DFT results

When Sr on the Si site (Sr(Si)) in β-trisilicon tetranitride (P63/m, No. 176) is calculated with DD-RSH-CAM (remark: this charge state isn't settled), the d_NN(Sr–N) at q = 0 is 2.33 Å and the off-center displacement of Sr (charge state 0) is 2.31 Å.